According to r2SCAN on HSE06 geometries, the Fe(i)–Al(Si) center in diamond cubic silicon (charge 0, spin 3/2, about Cs symmetry, nucleus: Si with 4 Si at 2.36 to 2.42 Å and 1 Fe at 2.72 Å, 2.72 Å from the atom with the most spin, mean of 2 alike) (remark: the isotropic part lacks core polarization) has an isotropic hyperfine interaction with the ²⁹Si nucleus of -7.57 MHz and a ²⁹Si anisotropic hyperfine parameter b (with A∥ = a + 2b) of -1.25 MHz. At the r2SCAN on HSE06 geometries level, the O(i)–V(Si) center in beta-silicon nitride (charge +3, spin 1/2, about C1 symmetry, nucleus: Si with 4 N at 1.71 to 1.77 Å, 2.68 Å from the atom with the most spin) (remark: the isotropic part lacks core polarization) shows an isotropic hyperfine interaction with the ²⁹Si nucleus of -37.9 MHz and a ²⁹Si anisotropic hyperfine parameter b (with A∥ = a + 2b) of -3.88 MHz. According to DD-PBE0 on HSE06 geometries, the V(C)–P(Si) center in 4H-silicon carbide (4H polytype, charge 0, spin 1/2, on the quasi-cubic site of C and the quasi-cubic site of Si, about Cs symmetry, nucleus: Si with 3 C at 1.89 to 1.98 Å, 3.01 Å from the atom with the most spin, mean of 2 alike) (remark: the isotropic part lacks core polarization) has an isotropic hyperfine interaction with the ²⁹Si nucleus of -46.0 MHz and a ²⁹Si anisotropic hyperfine parameter b (with A∥ = a + 2b) of -7.71 MHz. According to PBEsol on HSE06 geometries, the Cu(i)–C(Si) center in quartz (silica) [#154] (charge 0, spin 1/2, about C2 symmetry, nucleus: Si with 4 O at 1.59 to 1.67 Å, 3.76 Å from the atom with the most spin, mean of 2 alike) (remark: the isotropic part lacks core polarization) has an isotropic hyperfine interaction with the ²⁹Si nucleus of 0.92 MHz and a ²⁹Si anisotropic hyperfine parameter b (with A∥ = a + 2b) of -0.31 MHz.